First-principles data

CsInW2O8 (P-3m1, no. 164) by GGA-PBEsol (remark: doubtful: two programs disagree under PBEsol) → electron band mass 1.93 m₀
LuSc3N2O3 (Cm, no. 8) by r²SCAN → static dielectric constant 21.2